Crystal, Symmetry, Case, Method, Remark, Result
Bi₆HfO₁₆P₂, "C2, No. 5", "Cl incorporated on the O sublattice (Cl_O), 4c (0.14, 0.46, 0.41)", r²SCAN with HSE06 band edges, -, transition level ε(1+/1-) measured from the VBM 3.39 eV; transition level ε(1+/1-) measured down from the CBM 0.72 eV
SnGeS₃, "P2₁/c, No. 14", "antisite Ge on the Sn sublattice (Ge_Sn), in the growth limit that most favours this defect", r²SCAN+rVV10 with HSE06 band edges, -, E_form at the VBM (q = 0) 0.20 eV; E_form at the VBM (q = -1) 2.03 eV; E_form at the VBM (q = -2) 3.02 eV
Zn₄P₆ON₁₂, "I4̄3m, No. 217", N vacancy defect (v_N), DFT-HSE06, further charges may be stable, transition level ε(1+/1-) measured from the VBM 2.98 eV; transition level ε(1+/1-) measured down from the CBM 1.65 eV
CrCuCaS₃, "P2₁/m, No. 11", "(001) surface plane, outermost layer S, subsurface S and Cr", DFT-r2SCAN, -, Δz of surface S (positive away from the slab center) 0.02 Å
SnIn₂ZnP₄, "I4̄2m, No. 121", Li incorporated on the Zn sublattice (Li_Zn), DD-RSH-CAM, -, transition level ε(0/1-) measured from the VBM 0.03 eV; transition level ε(0/1-) measured down from the CBM 1.49 eV
B-Ta₂O₅, "C2/c, No. 15", In incorporated on the Ta sublattice (In_Ta), DD-RSH-CAM, further charges may be stable, full width at half maximum of the emission band at 300 K for electron capture at charge -1 0.83 eV
BeHg₂Te₃, "Cmc2₁, No. 36", "antisite Hg on the Te sublattice (Hg_Te), 4a site at (0, 0.37, 0.84)", DFT-HSE06, further charges may be stable, transition level ε(2+/0) measured from the VBM 0.57 eV; transition level ε(2+/0) measured down from the CBM 0.65 eV; transition level ε(0/2-) measured from the VBM 1.07 eV; transition level ε(0/2-) measured down from the CBM 0.15 eV
MgO, Fm-3m, B on Mg's site next to Li on Mg's site, DFT-HSE06, shallow levels aren't counted, most positive stable charge state 1 e; minimum stable charge -1 e
InP, -, "Ga migration by the interstitial mechanism, zinc-blende, charge +3", DFT-r2SCAN, -, energy barrier for migration in three dimensions 1.39 eV
Y₂SrO₄, "Pnma, No. 62", "Mg incorporated on the Y sublattice (Mg_Y), 4c (0.08, 0.25, 0.39)", r²SCAN with HSE06 band edges, -, transition level ε(0/1-) measured from the VBM 1.09 eV; transition level ε(0/1-) measured down from the CBM 4.21 eV
BaSiN₂, "Cmce, No. 64", "Ba vacancy defect (v_Ba), in the growth limit that most favours this defect", r²SCAN with HSE06 band edges, further charges may be stable, E_form at the VBM (q = -1) 4.62 eV; E_form at the VBM (q = -2) 5.31 eV
AgCu2AsS4, I-42m, "(102) surface, ending in S over AgCu2AsS2", DFT-r2SCAN, -, surface formation energy 0.4 J/m²
BaCa(O2)2, P-1, "(001) surface, ending in half a plane of O over Ba, from the bulk band edges", DFT-r2SCAN, -, ionisation energy 3.4 eV
zircon (ZrSiO₄), -, H–Al defect pair (Hᵢ–Al_Si), DFT-r2SCAN, -, transition level ε(0/2-) measured from the VBM 4.32 eV
HfBa₂S₄, "I4/mmm, No. 139", "(110) surface plane, outermost layer half a layer of S, subsurface Ba₂HfS₂, from the bulk band edges", r²SCAN+rVV10, -, conduction band minimum below the vacuum level 4.8 eV
Rb₃TaO₈, "I4̄2m, No. 121", "(001) surface plane, outermost layer half a layer of Rb, subsurface 2 O, from the bulk band edges", DFT-HSE06, -, conduction band minimum below the vacuum level 0.1 eV
LaY0.125In0.875O3, Pnma, random alloy, DFT-r2SCAN, -, average Y–O bond length 2.23 Å; average In–O bond length 2.18 Å
C₁₇H₁₀AgF₅N₄O₂, "P1̄, No. 2", "S incorporated on the F sublattice (S_F), Wyckoff site 2i, x = 0.39, y = 0.67, z = 0.2", r²SCAN+rVV10 with HSE06 band edges, -, transition level ε(1+/0) measured from the VBM 0.24 eV; transition level ε(1+/0) measured down from the CBM 2.58 eV; transition level ε(0/1-) measured from the VBM 1.76 eV; transition level ε(0/1-) measured down from the CBM 1.06 eV
TiGeTe₆, "C2/m, No. 12", "(201̄) surface plane, outermost layer Te, subsurface Te and Te, from the bulk band edges", r²SCAN+rVV10, -, conduction band minimum below the vacuum level 4.5 eV
PtBaCl₆, "C2/c, No. 15", "Cl vacancy defect (v_Cl), Wyckoff site 8f, x = 0.02, y = 0.19, z = 0.95", r²SCAN+rVV10 with HSE06 band edges, -, transition level ε(1+/0) measured from the VBM 1.10 eV; transition level ε(1+/0) measured down from the CBM 2.00 eV; transition level ε(0/1-) measured from the VBM 2.62 eV; transition level ε(0/1-) measured down from the CBM 0.48 eV
Y₃NaSiS₇, "P6₃, No. 173", "(112̄0) surface plane, outermost layer half a layer of Na₂Si₂S₂, subsurface 2 S, from the bulk band edges", DFT-HSE06, -, conduction band minimum below the vacuum level 3.1 eV
lithiowodginite (Ta₃LiO₈), -, "neutral Ta vacancy defect (v_Ta), 8f site at (0.24, 0.09, 0.75), Ta-rich conditions", DFT-r2SCAN, -, energy of formation 14.5 eV
PuIBr, "C2/m, No. 12", -, r²SCAN+rVV10, -, saturation magnetic polarisation J_s 0.67 T; spin polarization ratio at the Fermi level 100 %
MgSiP₂, "Pna2₁, No. 33", "C incorporated on the P sublattice (C_P), 4a site, fractional coordinates 0.05, 0.61, 0.36, growth limit where the defect forms most readily", r²SCAN with HSE06 band edges, further charges may be stable, midgap formation energy 1.80 eV
ordered ScSe₀.₇₅S₀.₂₅, "Cmmm, No. 65", "(110) surface plane, outermost layer half a layer of Se, subsurface 2 Sc", DFT-r2SCAN, -, surface formation energy 1.1 J/m²
corundum Al₂O₃, -, "Si interstitial migration, charge state +4", DFT-r2SCAN, "r2SCAN's barrier changed by +0.51 eV from the smaller supercell to the larger, so it may not be converged in the cell's size; this method missed its lab check", energy barrier for migration in three dimensions 3.23 eV
Fe₂ErSi₂, "I4/mmm, No. 139", "(103) surface plane, outermost layer Fe, subsurface Si", DFT-r2SCAN, -, work function φ 4.0 eV
AuO, C2/m, -, r²SCAN+rVV10, -, energy above the hull (EAH) 63 meV atom⁻¹; atomization energy per atom 3.41 eV atom⁻¹; volumetric mass density 11.86 g/cm³; DFT+SOC formation energy -0.094 eV atom⁻¹
Sn₃Ag₂Se₄, "C2/m, No. 12", "(110) surface plane, outermost layer half a layer of Sn, subsurface Se", r²SCAN+rVV10, -, surface formation energy 0.5 J/m²
Ca₄GeN₄, "P1̄, No. 2", "(010) surface plane, outermost layer Ca, subsurface Ca and N, from the bulk band edges", DFT-HSE06, "The ionisation energy lies outside the usual range, so it may be wrong", ionisation energy 1.9 eV
V₃AlO₉, "C2/c, No. 15", "vanadium vacancy defect (Va_V), Wyckoff site 8f, x = 0.12, y = 0.1, z = 0.18, optimal growth conditions for forming this defect", r²SCAN with HSE06 band edges, further charges may be stable, E_form at the VBM (q = -4) 18.79 eV
MoSi2-type Au2Al, I4/mmm, "(101) surface, ending in half a plane of Al over Au", DFT-r2SCAN, -, work function φ 4.5 eV